Calculated properties

[PET-OMAD-S (machine-learned potential)] tetragonal CdRb2Cl2Br2 [I4/mmm, no. 139] (remark: without LO-TO splitting): highest phonon wavenumber at q = 0 (without LO–TO splitting) = 239 cm^-1
[DFT (PBEsol)] TiTaNbRh [F-43m] (remark: without LO-TO splitting): highest phonon wavenumber at q = 0 (without LO–TO splitting) = 246 cm^-1
[MACE-MPA-0+D3(BJ) (machine-learned potential)] tetragonal Lu2Ba3O6 [I4/mmm, no. 139] (remark: without LO-TO splitting): highest phonon wavenumber at q = 0 (without LO–TO splitting) = 548 cm^-1
[SevenNet-0 (machine-learned potential)] monoclinic Al3Mn2Si2 [Cm, no. 8] (remark: without LO-TO splitting): highest phonon wavenumber at q = 0 (without LO–TO splitting) = 490 cm^-1
[PET-OMat-S (machine-learned potential)] tetragonal Ni4Fe3Mn3 [P4/mmm, no. 123] (remark: without LO-TO splitting): highest phonon wavenumber at q = 0 (without LO–TO splitting) = 273 cm^-1
[PET-OMat-S (machine-learned potential)] orthorhombic ordered Cd0.8Hg0.2S0.8Te0.2 [Imm2, no. 44] (remark: without LO-TO splitting): highest phonon wavenumber at q = 0 (without LO–TO splitting) = 259 cm^-1
[DFT (PBEsol)] Co3PtNi3 [P63/m] (remark: without LO-TO splitting): highest phonon wavenumber at q = 0 (without LO–TO splitting) = 278 cm^-1
[optB88-vdW] monoclinic InPtF6 [C2/m, no. 12] (remark: without LO-TO splitting): highest phonon wavenumber at q = 0 (without LO–TO splitting) = 498 cm^-1
[DFT (PBEsol)] rhombohedral NiPtF2 [R-3m, no. 166] (remark: without LO-TO splitting): highest phonon wavenumber at q = 0 (without LO–TO splitting) = 491 cm^-1
[MACE-MPA-0 (machine-learned potential)] cubic Cr2WV [Fm-3m, no. 225] (remark: without LO-TO splitting): highest phonon wavenumber at q = 0 (without LO–TO splitting) = 317 cm^-1
[DFT (PBEsol)] MoPd8 [I4/mmm] (remark: without LO-TO splitting): highest phonon wavenumber at q = 0 (without LO–TO splitting) = 219 cm^-1
[DFT (PBEsol)] tetragonal Ru3VGe2 [P4/mmm, no. 123] (remark: without LO-TO splitting): highest phonon wavenumber at q = 0 (without LO–TO splitting) = 310 cm^-1
[SevenNet-0 (machine-learned potential)] tetragonal CuYOSe [P4/nmm, no. 129] (remark: without LO-TO splitting): highest phonon wavenumber at q = 0 (without LO–TO splitting) = 486 cm^-1
[DFT (PBEsol)] rhombohedral GaNiMgSr [R3m, no. 160] (remark: without LO-TO splitting): highest phonon wavenumber at q = 0 (without LO–TO splitting) = 258 cm^-1
[PET-MAD-S 1.6 (machine-learned potential)] orthorhombic ordered Cs0.2Rb0.8Br [Immm, no. 71] (remark: without LO-TO splitting): highest phonon wavenumber at q = 0 (without LO–TO splitting) = 105 cm^-1
[DFT (PBEsol)] orthorhombic Ag2ClF2 [Fddd, no. 70] (remark: without LO-TO splitting): highest phonon wavenumber at q = 0 (without LO–TO splitting) = 357 cm^-1